{"formula": "cubic BaSiF6", "sg": "Fm-3m, no. 225", "xc": "DFT-PBEsol", "Hill-averaged Poisson ratio": 0.342}
{"formula": "cubic La3AlO", "sg": "Pm-3m, no. 221", "xc": "DFT (r2SCAN)", "Hill-averaged Poisson ratio": 0.253, "aggregate compressional wave velocity VP [km/s]": 4.600, "transverse acoustic velocity vT in polycrystalline form [km/s]": 2.645, "Debye temperature from elastic wave velocities [K]": 297.1}